SevenNet-l3i5 (machine-learned potential) gives ZrWAl6 in C2/m a cell volume per atom of 16.2 Å³/atom.

GW (G0W0 from PBE) gives In2YAlN4 in P3m1 a computed minimum direct band gap of 1.214 eV.

PBEsol gives rhombohedral ordered Sn<sub>0.5</sub>Ge<sub>0.5</sub>InO<sub>3</sub> in R3, no. 146 a D<sub>calc</sub> of 6.698 g cm⁻³, an average nearest-neighbour interatomic distance of 2.004 Å, a lattice constant a of 5.435 Å, a length of lattice vector c of 15.03 Å and a ⟨d<sub>NN</sub>⟩ (Sn site, 3-fold coordination) of 2.228 Å.

HSEsol predicts that orthorhombic ordered AlP<sub>0.4</sub>As<sub>0.6</sub> in Imm2, no. 44 (on the lattice of Ga5P2As3) has a computed minimum direct band gap of 2.044 eV.

PBEsol predicts that SnZnTe2 in Cm has a lowest zone-center optical phonon frequency (negative if imaginary) of 55.88 cm⁻¹.

r2SCAN predicts that In3GaP4 in R3m has a D<sub>calc</sub> of 4.588 g cm⁻³, an average nearest-neighbour interatomic distance of 2.479 Å, a lattice constant a of 4.095 Å, a length of lattice vector c of 40.23 Å and a ⟨d<sub>NN</sub>⟩ (P site, 4-fold coordination) of 2.511 Å.

PBE gives Ca2MgZn3O6 in R3 (-3% biaxial strain in the (0001) plane, other dimensions held) an average nearest-neighbour interatomic distance of 1.991 Å, a distance from calcium to the closest atom in its first coordination shell of 2.143 Å and a longest Ca bond length in the first coordination shell of 2.451 Å.

PET-OMat-S (machine-learned potential) gives HfTaAlC in P-3m1 a ΔH<sub>f</sub> of -0.63 eV/atom.